Calculated properties

amorphous Ga-Zn oxide (Ga:Zn = 2:1), Ga atom (bonded to 4 O; to 5 O without the defect; 2.25 Å from the defect) at an O vacancy (charge +2; the missing O was bonded to 3 Ga; nearest metals Ga at 2.3 Å, Ga at 2.4 Å, Ga at 2.7 Å, Zn at 2.9 Å and Ga at 3.1 Å) by HSE06 on r2SCAN geometries (remark: such values missed their lab check; a learned potential made the glass; includes a lasting rearrangement of the glass) -> gallium-71 quadrupolar coupling C_Q -21.8 MHz